Within PBEsol, MoZnO2 (R-3m, no. 166) is found to have a formation enthalpy of -1.34 eV per atom.
WAl4 (I4/m, no. 87) was studied in PET-MAD-S 1.6 (machine-learned potential), where its formation enthalpy equals -0.19 eV per atom.
AgAlSe2 (Amm2) was studied in HSE06 (remark: doubtful: it includes the strain energy of another functional's geometry), where its formation enthalpy equals -0.62 eV per atom.
Within HSE06, ReCoIn (I4mm, no. 107) (remark: doubtful: it includes the strain energy of another functional's geometry) is found to have a formation enthalpy of 0.39 eV per atom.
CoPtAgAl3 (I4/mmm, no. 139) was studied in PET-OMat-S (machine-learned potential), where its formation enthalpy equals -0.52 eV per atom.
Within PBEsol, potassium cobalt fluoride (P4/mmm, no. 123) (remark: doubtful: it relaxed to a cell whose proportions differ from the given one's by over 8%) is found to have a formation enthalpy of -2.15 eV per atom.
Within r2SCAN+D3(BJ), BiSb3As4Se4 (Cm, no. 8) is found to have a formation enthalpy of -0.11 eV per atom.
Within RPA@PBEsol, Y2TiCoSi2 (P-4m2, no. 115) (remark: doubtful: it includes the strain energy of another functional's geometry) is found to have a formation enthalpy of -0.67 eV per atom.
Within WC, SrPt3B (P4mm, no. 99) (remark: doubtful: it includes the strain energy of another functional's geometry) is found to have a formation enthalpy of -0.66 eV per atom.
Within PBEsol, Cs2NaNbOH5 (I4mm, no. 107) is found to have a formation enthalpy of -0.53 eV per atom.
Within PBEsol, Ag2CuS2 (P21/c, no. 14) is found to have a formation enthalpy of -0.07 eV per atom.
Within LDA, Ta4VMn5 (P4/mmm, no. 123) (remark: doubtful: it includes the strain energy of another functional's geometry) is found to have a formation enthalpy of -0.23 eV per atom.
potassium thioarsenate (I-43m, no. 217) was studied in LDA, where its formation enthalpy equals -0.97 eV per atom.
Within LDA, silver indium selenide (Ama2, no. 40) (remark: doubtful: it includes the strain energy of another functional's geometry) is found to have a formation enthalpy of -0.28 eV per atom. In the lab, AgInSe2 (I-42d) shows a formation enthalpy of -241.8 kJ/mol.
Within rev-vdW-DF2, HfZrTaSe6 (R3, no. 146) is found to have a formation enthalpy of -1.15 eV per atom.
Within HSE06, Cs2RhCl5 (P4/mmm, no. 123) (remark: doubtful: it includes the strain energy of another functional's geometry) is found to have a formation enthalpy of -1.48 eV per atom.